* Al(111) with a terrace I coverage of 3.6 nm⁻², etch step *AlI2 + *I → AlI3(g) (the Al is an adatom, and takes I from the terrace), simulation cell with a 1.10 nm² cross-section parallel to the surface: rev-vdW-DF2//r²SCAN+rVV10 (remark: not checked against measurements; another form of the site takes a further ligand with no barrier) kinetic barrier -0.01 eV, reverse barrier height referenced to the adsorbed products 0.32 eV, overall barrier including desorption (largest rise from any state to a later one) 1.87 eV